Computed values

Within ωB97M-V//ωB97X-D3(BJ), the gas-phase addition WO2Cl2 + SiH4 → WH(O)(SiH3O)Cl2 (remark: not checked against measurements) is found to have a ΔHr(T = 298 K) of -58.2 kJ/mol, a reaction Gibbs energy ΔrG at 100 °C and 1 bar of -10.3 kJ/mol, a reaction Gibbs energy ΔrG at 200 °C and 1 bar of 3.4 kJ/mol, a reaction Gibbs energy ΔrG at 300 °C and 1 bar of 17.0 kJ/mol and a reaction Gibbs energy ΔrG at 400 °C and 1 bar of 30.6 kJ/mol.
The reaction MoCl4* + H2 → MoHCl3* + HCl on (0001)-oriented AlN (uppermost Al sites ¾ NH2, ¼ NH3) with N-bound MoCl4 left by HCl elimination between MoCl5 and a surface N-H group (cell footprint 1.00 nm²) was studied in r2SCAN+rVV10 (remark: the polar slab has an unscreened field; the precursor's own reaction is doubtful), where its Mo-H distance of the bond formed in the reaction, in the product geometry equals 1.71 Å.
Within r2SCAN+rVV10, zincblende Al0.67Sc0.33N with 2.08% In cation substitution (fully relaxed Al31Sc16InN48 supercell, one special quasi-random structure) is found to have an effective coordination number of N of 3.8 and a mean bond length at N sites of 1.954 Å.
Within unimolecular rate theory on ωB97M-V//PBE0-D3(BJ), gaseous CFCOH (partial pressure 10 Pa in 100 Pa of N2) (remark: this method missed its lab check on main-group rates; faster routes may be missing) is found to have a common logarithm of the upper bound to the total one-step unimolecular thermal decomposition rate in s⁻¹ at 100 °C of -24.0, a common logarithm of the upper bound to the total one-step unimolecular thermal decomposition rate in s⁻¹ at 200 °C of -16.2, a common logarithm of the upper bound to the total one-step unimolecular thermal decomposition rate in s⁻¹ at 300 °C of -11.3, a common logarithm of the upper bound to the total one-step unimolecular thermal decomposition rate in s⁻¹ at 400 °C of -7.8 and a temperature where the upper bound to the summed rate of one-step unimolecular decomposition pathways equals 0.01 s⁻¹ of 695 °C.
SiH2Cl2* dissociation to SiH2Cl* and Cl* on N(CH3)2-precovered (3.7 nm⁻²), Si-terminated C54-TiSi2(111) (1.36 nm² of surface per periodic cell) was studied in harmonic transition-state theory on optB88-vdW//rev-vdW-DF2 (remark: the same calculation in rev-vdW-DF2 missed its lab check on clean surfaces' barriers; the layer rearranges into a higher form than its reference, and a lower one may exist), where its log10 of the reverse reaction rate per site in s⁻¹ at unit coverages and 300 °C equals 2.0 and its log₁₀ of the reaction probability per gas-surface collision at 300 °C, without blocking by the layer equals -9.4.
The complex formed by an O-site vacancy and a Ti-site vacancy in rutile O2Ti (charge -1, spin 1/2, about C1 symmetry, nucleus: Ti with 6 O at 1.75 to 2.14 Å, 1.98 Å from the atom with the most spin) was studied in PBEsol on HSE06 geometries (remark: this charge is never the stable one), where its A_iso(⁴⁷Ti) equals 2.94 MHz, its dipolar hyperfine constant T for ⁴⁷Ti (A∥ = a_iso + 2T) equals 0.17 MHz, its ⁴⁷Ti QCC equals 26.6 MHz and its net unpaired spin inside the atomic Voronoi polyhedron equals -0.026 electrons.
An O atom (bonded to C, and to Cu of the surface) of intact adsorbed acetone on bare (111)-oriented copper surface (adsorption density 1.14 nm⁻²) was studied in r2SCAN on r2SCAN+rVV10 geometries, where its ground-state partial charge on O from Bader analysis equals -1.19 e, its Bader charge on O in the core-hole state, including the charge of the hole equals -0.76 e and its Bader electron gain ΔN of the adsorbate in response to core ionization (overestimates the transferred charge) equals 0.79.
Al3CaPd2 [P6/mmm] (r²SCAN geometry) was studied in hybrid DFT (HSE06), where its average carrier speed at the Fermi level equals 7.29 ×10⁵ m/s.
Within r2SCAN+rVV10//rev-vdW-DF2, the surface reaction CH3CH2CH2CH3_ads → CH3CH2CH2CH2_ads + H_ads on single-crystal Ir(211) (remark: the same calculation in rev-vdW-DF2 missed its lab check) is found to have a forward activation barrier from the adsorbed reactant of 0.23 eV and a TS energy vs. gas-phase reactant of -0.62 eV.
Within ωB97M-V//ωB97X-D3(BJ), gaseous ZnMe(NSi2H6) (name: (disilylamido)(methyl)zinc) is found to have a N 2p component of the MO emptied upon vertical ionization of 70 %, a H 1s component of the MO emptied upon vertical ionization of 26 % and an rms radius of the hole orbital for vertical ionization of 1.7 Å.
Within PBEsol + Kubo-Greenwood, Al randomly substituted for Ti in Al3Ti [I4/mmm] (D0₂₂ structure, 12.0 defects per 100 lattice sites, i.e. 48% of the Ti sublattice, static lattice, directionally averaged) (remark: not checked against measurements; a cell changed shape, which a film might not allow) is found to have a residual electrical resistivity of 81.1 micro-ohm cm and a ρ_res/c (c = defect concentration) of 6.8 μΩ cm per % of sites.
An O atom (bonded to 1 In and 3 Zn; to 4 Zn without the defect; 3.73 Å from the defect) at an O vacancy (charge 0; the missing O was bonded to 1 In and 3 Zn; nearest metals Zn at 1.4 Å, Zn at 1.8 Å, In at 2.0 Å, Zn at 2.5 Å and Zn at 3.1 Å) in amorphous ternary oxide containing indium and zinc in a mole ratio of 1 to 3 was studied in LAK on r2SCAN geometries (remark: such values missed their lab check; a learned potential made the glass; the structure isn't a minimum in HSE06), where its NQCC C_Q for ¹⁷O equals 3.39 MHz.
A Ga atom (neighbours O at 1.84, 1.85, 1.88 and 1.94 Å; nearest metal Ga at 2.69 Å; 4.61 Å from the defect) at an O vacancy (charge +1; the missing O was bonded to 3 Ga; nearest metals Ga at 2.0 Å, Ga at 2.4 Å, Ga at 2.5 Å, Ga at 3.1 Å and Zn at 3.5 Å) in amorphous Ga-Zn oxide (Ga:Zn = 5:1) was studied in LAK on r2SCAN geometries (remark: not checked against measurements; a learned potential made the glass; the isotropic part lacks core polarization; this form is never the stable one in HSE06), where its isotropic component of the ⁶⁹Ga hyperfine coupling tensor equals 78.4 MHz, its ⁶⁹Ga principal HFCC (smallest in magnitude) equals 75.8 MHz, its ⁶⁹Ga hyperfine coupling Ayy (intermediate-magnitude principal value) equals 76.4 MHz and its largest-magnitude principal value of the ⁶⁹Ga hyperfine tensor equals 83.2 MHz.
rutile TiO2 with 2 Ga for Ti and 1 O vacancy in 8 formula units (lowest arrangement found, (110) film clamped to the lattice of SnO2, space group P1, the ideal rutile cell's axes a ≤ b) was studied in DFT (LDA) (remark: not checked against measurements; for one orientation of the dopants), where its a-axis lattice constant equals 4.498 Å, its b equals 4.544 Å, its unit cell parameter c equals 3.192 Å, its formula unit volume Vfu equals 32.57 Å^3 and its largest departure of a unit-cell angle from 90° equals 3.3 °.
Within DFT (r2SCAN), Pca2₁ HfO2 with 6.25% Gd on cation sites and 3.12% F on anion sites (fully relaxed Hf30Gd2O62F2 supercell, one special quasi-random structure) (remark: not checked against measurements) is found to have an a-axis lattice constant of 5.272 Å, a lattice parameter b of 5.059 Å and a c lattice parameter of 5.090 Å.
thermal ALD of Ni2Si on Ni-terminated δ-Ni2Si(100) (axes b < a < c) from NiCp(NO), then Si2Cl6, then H2 (doses: 10 Pa for 2 s then 100 Pa for 10 s then 100 Pa for 10 s, with 5 s purges) was studied in a mean-field microkinetic model on rev-vdW-DF2 (worse than guessing on published processes) (remark: this model missed its lab check; the precursor already loosens a ligand as it lands; the model has no sink for the precursor's carbon, so any that stays limits growth; self-limited growth, with solid SiO2 favoured; not yet steady), where its net Ni loading per cycle at T = 100 °C equals 0.41 atoms/nm² and its net Si loading per cycle at T = 100 °C equals 0.17 atoms/nm².
Within HSE06-D3(BJ)//r2SCAN+rVV10, the reaction O-H* + MoOF4 → O-MoOF3* + HF at a full inhibitor layer of (dimethylamino)trimethylsilane (bound by SiMe3(NMe2) + H* → SiC3H9* + C2H7N; 2.7 per nm²) on a-Al2O3 (7.2 OH/nm²) (cell footprint 1.11 nm²) (remark: not checked against measurements; one patch of a glass that a learned potential made; the slab has a lower form) is found to have an apparent barrier (transition state vs. separated reactants) of 0.38 eV, an activation energy from the adsorbed state of 1.10 eV, a ΔE‡ shift of the TS level by the inhibitor (inhibited − uninhibited, best site on each) of 1.70 eV, an adsorbed-product state energy with respect to the isolated reactants of -0.26 eV and an energy of the separated products relative to the separated reactants of -0.03 eV.
an isolated pair of neutral Li and Zr atoms (lowest electronic state found) was studied in scalar-relativistic r2SCAN, where its HOMO energy at 0.8 Å equals -4.51 eV, its HOMO energy at 0.9 Å equals -4.45 eV, its HOMO energy at 1 Å equals -4.35 eV, its HOMO energy at 1.1 Å equals -4.26 eV, its HOMO energy at 1.2 Å equals -4.14 eV and its HOMO energy at 1.3 Å equals -4.01 eV.
Within r2SCAN+rVV10, XeF2 adsorbed on the bare (110) facet of Mo (coverage 0.89 per nm², reacted: split into Xe (on Mo) and 2 × F (on Mo), 2 Xe-F bonds opened) (remark: this method missed its lab check) is found to have a reactive chemisorption energy, gas-phase reference (negative = exothermic) of -7.53 eV.
Within ωB97M-V//r2SCAN+rVV10, the reaction [C4H9N]H* + HfCp(NMe2)3 → [C4H9N]Hf(C5H5)(NMe2)2* + HNMe2 (HfCp(NMe2)3 = (cyclopentadienyl)tris(dimethylamido)hafnium) at a full inhibitor layer of butylamine (bound by BuNH2 + OH* → C4H10N* + H2O; 4.2 per nm²) on a-HfO2 (6.7 OH/nm²) (cell footprint 1.19 nm²) (remark: not checked against measurements; a higher saddle may lie on the way; one patch of a glass that a learned potential made) is found to have an apparent barrier (transition state vs. separated reactants) of 1.92 eV and an activation energy from the adsorbed state of 2.91 eV.
A C atom (bonded to H, O and 2 C; one of 4 alike) of intact adsorbed Ti(OiPr)4 on β-Si3N4(0001) with 6.0 NH2 and 6.0 NH per nm² (coverage 0.67 per nm²) was studied in HSE06 ΔSCF on r2SCAN+rVV10 geometries (remark: not checked against measurements), where its core-level C 1s binding-energy shift (relative to C bonded to H, O and 2 C in gaseous Ti(OiPr)4) equals -1.21 eV.
Within DFT (r2SCAN), the complex formed by N incorporated on the O sublattice and an interstitial H atom in rock-salt MgO (most stable configuration of each charge state) (remark: not checked against measurements) is found to have a relaxation volume of the defect with charge 0 of 5.3 Å^3, a strain derivative of the formation energy in charge state 0 under tensile biaxial strain in the (001) plane of -77 meV/%, a rate of change of the formation energy with uniaxial-stress tensile strain along [110], q = 0, lowest value over orientations of -55 meV/% and a strain derivative of the defect formation energy for uniaxial stress along [110] (tensile strain positive), charge state 0, maximum over defect orientations of -18 meV/%.
gaseous MoF5 (name: molybdenum pentafluoride) was studied in r2SCAN-D4//ωB97X-D3(BJ) (remark: not checked against measurements), where its vertical ionization energy equals 9.87 eV, its adiabatic ionization energy (AIE) equals 9.68 eV, its vertical electron affinity EA_v equals 2.16 eV, its EA (adiabatic) equals 2.88 eV and its anion VDE equals 3.32 eV.
Within LAK on r2SCAN geometries, heavily tellurium-doped 3C-SiC (F-43m, doping concentration 1.5×10²¹ cm⁻³, 3.12% Si-site substitution) (regular array of uncharged dopant atoms, r2SCAN-optimized cell of the undoped host, site point group -43m, spin-orbit effects omitted) (remark: not checked against measurements; another form is close in energy, and other methods may prefer it) is found to have a number of free electrons per dopant atom of 2.
Within B2GP-PLYP-D3(BJ)//ωB97X-D3(BJ), the gas-phase dissociative electron attachment e⁻ + C4F10 → CF3CFCF2CF3⁻ + F (parent molecule: decafluorobutane) (remark: not checked against measurements) is found to have a thermochemical threshold at 0 K of 2.20 eV.
Within DFT (r2SCAN), an O atom (bonded to 1 In and 3 Zn; 3.82 Å from the defect) at interstitial H (charge +1; as a hydroxyl; nearest metals Zn at 2.5 Å, Zn at 2.6 Å, In at 2.6 Å, In at 2.6 Å and Zn at 2.8 Å) in amorphous ternary oxide containing indium and zinc in a mole ratio of 1 to 2 (remark: not checked against measurements; a learned potential made the glass; without the cell's charged background, about 0.2 eV higher per unit of positive charge; with the core hole its sign may differ) is found to have an initial-state oxygen 1s core-electron binding energy minus its mean value in the film without defects of -0.14 eV and an initial-state O 1s core-level binding energy shift relative to the same atom in the defect-free structure of 0.14 eV.
Within transition-state theory on optB88-vdW//r2SCAN+rVV10, the reaction O-H* + CoCp2 → O-Co(C5H5)* + CpH (CoCp2 = bis(cyclopentadienyl)cobalt) at a full inhibitor layer of (dimethylamino)trimethylsilane (bound by SiMe3(NMe2) + H* → SiC3H9* + C2H7N; 0.7 per nm²) on methylated amorphous SiO2 with 2.8 Si-CH3/nm² and 1.4 OH/nm² (model of SiOCH) (cell footprint 1.45 nm², gas pressure set to 10 Pa) (remark: not checked against measurements; one patch of a glass that a learned potential made; the slab may have a lower form; with estimated vibrations) is found to have an Arrhenius activation energy of the reaction from the adsorbed state at 250 °C of 1.53 eV, a decadic logarithm of the rate coefficient in s⁻¹ for reaction out of the adsorbed state at 250 °C of -2.7, a log10 of the back-reaction rate constant in s⁻¹ at 250 °C of 6.8, an Arrhenius activation energy for desorption of the gaseous product at 250 °C of 1.16 eV, a decadic logarithm of the rate constant for release of the gaseous product from the surface in s⁻¹ at 250 °C of 8.0 and a log10 of the reaction probability per impingement at T = 250 °C of -12.5.
Within HSE06 ΔSCF on r2SCAN geometries, a Zn atom (neighbours O at 1.92, 1.95 and 2.01 Å; H at 1.79 Å; nearest metal Zn at 2.80 Å; 1.79 Å from the defect) at an O vacancy holding one H (charge +1; as H on metal; the missing O was bonded to 1 In, 1 Ga and 1 Zn; nearest metals Zn at 1.8 Å, In at 2.0 Å, Ga at 2.8 Å, Zn at 3.0 Å and Zn at 3.3 Å) in low-density a-InGaZnO4 (ρ = 5.24 g/cm³) (remark: not checked against measurements; a learned potential made the glass; the structure isn't a minimum in HSE06; without the cell's charged background, about 0.2 eV higher per unit of positive charge) is found to have a ΔBE(Zn 2p) relative to the Zn mean in the defect-free film of -0.01 eV.
Interstitial Ti at the 30° Shockley partial in Si [Fd-3m] (Burgers vector 1/6⟨112⟩, line along ⟨110⟩, glide plane (111), core structure: glide set, with its core atoms paired along the line, one defect per 15.4 Å of line) was studied in DFT (r2SCAN) (remark: not checked against measurements), where its charge transition level ε(+1/0) at the dislocation core, relative to the bulk VBM equals 0.61 eV and its bulk defect level (+1/0) above Ev equals 0.69 eV.
Within DFT-PBEsol, randomly placed Cu atoms on Al sites in CuAl2 [I4/mcm] (2.9 per 100 lattice sites, or 4% of the Al sites) is found to have an electronic density of states at the Fermi energy, N(EF) of 0.36 states/(eV atom).
La,Y-codoped polar orthorhombic (Pca2_1) ZrO2 with La on 6.25% and Y on 6.25% of the cation sites and compensating vacancies on 3.12% of the O sites (cell and ions relaxed to zero stress, single Zr28La2Y2O62 SQS cell, single-domain state, 1 along the long axis, 3 along P measured from the fluorite phase) was studied in DFT-PBEsol (remark: not checked against measurements; the polar phase is strongly distorted), where its C44 equals 50 GPa, its C55 equals 48 GPa and its C66 equals 68 GPa.
Within scalar-relativistic MP2, an isolated pair of neutral Ti and Tc atoms (lowest electronic state found, relative to the separate atoms) (remark: not checked against measurements; less sure, as one determinant describes the pair poorly; far from CCSD(T), as second order isn't enough) is found to have an interatomic potential at 1.4 Å of 2.092 eV, an interatomic potential at 1.5 Å of -3.222 eV, an interatomic potential at 1.6 Å of -6.149 eV and an interatomic potential at 1.8 Å of -6.756 eV.